Calculated properties

Crystal  Space group  Functional  Remark  Mixing enthalpy with respect to C2/m CaZrP2O8 and C2/m CaZrAs2O8 [meV atom⁻¹]
CaZrAsPO8  Cm  LDA  doubtful: it includes the strain energy of another functional's geometry  4.504